Computed values

Within optB88-vdW, Tl2HgSnTe4 (I-42m) is found to have a theoretical band gap of 0.27 eV. a (100)-oriented Sn2CuPdLa surface (P2_1/m, monoclinic) (9.1 Å thin film) was studied in r2SCAN, where its work function Φ equals 4.13 eV. Sr6N2BiSb (Fm-3m, cubic) was studied in SCAN, where its mean atomic volume equals 28.2 Å³/atom. The (001) surface of YAgS2 (P-421m) (8.2 Å film) was studied in PBEsol, where its ionisation energy equals 5.62 eV. Within HSE06, antimony-site titanium in RhSbO4 (P2_1/c, monoclinic) (25% Ti doping) (remark: doubtful: the k-mesh, or the interpolation on it, may be too coarse) is found to have a theoretical widest gap in the density of states around EF of 1.496 eV, a total spin magnetic moment of the cell of 0.250 μB and a highest spin magnetic moment among all atomic sites of 0.261 μB. Y4La (R-3m, rhombohedral) was studied in TASK, where its near-Fermi-level density of states (DOS, window half-width ≈ 0.2 eV) equals 1.410 states/eV per atom. AuTaHf (P4/nmm, tetragonal) was studied in r²SCAN+SOC, where its near-Fermi-level density of states (DOS, window half-width ≈ 0.2 eV) equals 0.751 states/eV per atom. Co2Ni3Ru3Ge2Si6 (P1) was studied in PBEsol, where its mean Ru–neighbor distance (13 nearest neighbors) equals 2.637 Å.